r²SCAN predicts that HfTa2B6 in P6/mmm has an average net Bader charge per Hf atom of 1.69 e, an average net Bader charge per Ta atom of 1.51 e and an average net Bader charge per B atom of -0.78 e. r²SCAN predicts that AlCa₃P₃ in Pnma has a conduction-band density-of-states effective mass of 0.53 m_0, an effective DOS Nc (T = 300 K) of 9.8e+18 cm⁻³, an energy of the next conduction band above the lowest one of 0.23 eV, a hole effective mass mp* of 0.81 m_0, a density-of-states mass md* for holes of 1.0 m_0 and a NV (300 K) of 2.6e+19 cm⁻³. r²SCAN predicts that FePt2 in I4/mmm has an average interband ε₂ between 800 and 2500 nm of 36. r²SCAN gives PbY₃C in Pm3̄m a bare conduction-electron plasma energy Ep of 3.20 eV, a lowest plasmon excitation energy of 10.15 eV, a threshold photon energy ħω_ib for interband absorption of 0.49 eV, a solar absorptivity of the opaque material of 55 %, a visible light transmittance of a 10 nm film of 30 % and an average interband ε₂ between 800 and 2500 nm of 12. r²SCAN predicts that AlInYLa in P4mm has a bandwidth of hyperbolic dispersion of 0.00 eV and an average interband ε₂ between 800 and 2500 nm of 33. r2SCAN+rVV10 predicts that Ba2HfAs3 in Cmcm has a g(EF) of 0.17 per eV per atom. r²SCAN predicts that RuV₂Ge in Ama2 has a heat of formation of -0.44 eV/atom. r²SCAN gives AmLaLiSbO₆ in P1̄ a minimum antimony–oxygen bond distance d_min of 1.98 Å, a minimum lithium–oxygen bond distance d_min of 2.10 Å, a minimum americium–oxygen bond distance d_min of 2.34 Å and a minimum lanthanum–oxygen bond distance d_min of 2.40 Å. r²SCAN gives InSb2O4Br in P4/mmm a minimum antimony–oxygen bond distance d_min of 2.15 Å, a minimum indium–oxygen bond distance d_min of 2.30 Å and a minimum antimony–bromine bond distance d_min of 3.40 Å. r²SCAN gives eta-Pd₂Zr₄O a density ρ of 8.07 g/cm³. r²SCAN gives Pt₁₂NiFe₃ in P4/mmm a magnetic moment per atom of 0.98 μ_B/atom. r2SCAN+rVV10 gives C₈H₁₄CuN₄O₆ in P2₁ a mean Bader atomic volume of copper of 10.1 Å^3, a mean Bader atomic volume of carbon of 6.2 Å^3, a mean Bader atomic volume of oxygen of 16.0 Å^3, a mean Bader atomic volume of nitrogen of 14.5 Å^3 and a mean Bader atomic volume of hydrogen of 4.2 Å^3. r2SCAN+U gives LiMn₂Fe₂P₄O₁₆ in Pm a theoretical direct gap Eg^dir of 0.76 eV. r²SCAN predicts that W₂TaBiO₁₀ in Amm2 has a splitting of the top two valence bands of 0.98 eV. r²SCAN gives Al₂Ga₂Y in I4/mmm a principal EFG component Vzz at the Al site of -0.78 ×10²¹ V/m², an asymmetry parameter of the electric field gradient at Al of 0.00, a magnitude of e²qQ/h at the Al site of 2.77 MHz and a maximum aluminum nuclear quadrupole resonance (NQR) frequency of 0.831 MHz. r²SCAN predicts that Al₂Fe₉Y in P4/mbm has a heat of formation of -0.07 eV/atom. r²SCAN predicts that K2Li4SbAs in Pmm2 has an energy above hull (E_hull) of 24 meV atom⁻¹, an E_coh per atom of 2.38 eV/atom, a density ρ of 2.47 g/cm³ and an E_form (SOC) of -0.701 eV/atom. r²SCAN predicts that SnScCuSe₃ in Pnma has a conduction-band density-of-states effective mass of 1.9 m_0, an effective DOS Nc (T = 300 K) of 6.6e+19 cm⁻³, an energy of the next conduction band above the lowest one of 0.00 eV, a hole effective mass mp* of 1.4 m_0, a density-of-states mass md* for holes of 2.5 m_0 and a NV (300 K) of 9.7e+19 cm⁻³. r²SCAN gives Al₂Au₃Pd in C2/m a plasma frequency of 5.74 eV, a r.m.s. Fermi speed of 8.52 ×10⁵ m/s, a product of resistivity and mean free path of 13.4 ×10⁻¹⁶ Ω m², a minimum plasma energy ħω_p of 5.08 eV, a maximum plasma energy ħω_p of 6.15 eV and a ρλ along the most favorable axis of 12.0 ×10⁻¹⁶ Ω m². r2SCAN+rVV10 predicts that HfRb₂Br₄Cl₂ in C2/m has an electron effective mass along b of 1.0 m_0 and an electron m* (∥ c) of 1.1 m_0. r²SCAN predicts that ReTiCe₂N₆ in P2₁/c has a volume-specific absorption cross-section σ_abs/V of a small sphere in H₂O (400–700 nm) of 15 μm²/μm³ and a volume-specific absorption cross-section σ_abs/V of a small sphere in H₂O (700–1350 nm) of 4.2 μm²/μm³. r²SCAN gives WSc₂O₆ in P321 a 3d-projected electron count per Sc site in the occupied bands of 1.1, a barycentre of the filled part of the Sc 3d band referenced to the valence band edge Ev of -2.59 eV, a 5d-projected electron count per W site in the occupied bands of 3.0, a barycentre of the filled part of the W 5d band referenced to the valence band edge Ev of -4.19 eV, a 2p-projected electron count per O site in the occupied bands of 4.9 and a barycentre of the filled part of the O 2p band referenced to the valence band edge Ev of -2.08 eV. r2SCAN+rVV10 gives HgYNaCl₆ in P3̄1c a principal EFG component Vzz at the Na site of 0.027 ×10²¹ V/m², an asymmetry parameter of the electric field gradient at Na of 0.00, a magnitude of e²qQ/h at the Na site of 0.068 MHz, a maximum sodium nuclear quadrupole resonance (NQR) frequency of 0.034 MHz, a principal EFG component Vzz at the Y site of 0.47 ×10²¹ V/m² and an asymmetry parameter of the electric field gradient at Y of 0.00. r2SCAN+U+rVV10 predicts that FeMnKCl₆ in P312 has a 3p-projected electron count per K site in the occupied bands of 6.0, a barycentre of the filled part of the K 3p band referenced to the valence band edge Ev of -11.94 eV, a 3d-projected electron count per Mn site in the occupied bands of 5.2, a barycentre of the filled part of the Mn 3d band referenced to the valence band edge Ev of -2.65 eV, a 3d-projected electron count per Fe site in the occupied bands of 5.8 and a barycentre of the filled part of the Fe 3d band referenced to the valence band edge Ev of -6.50 eV.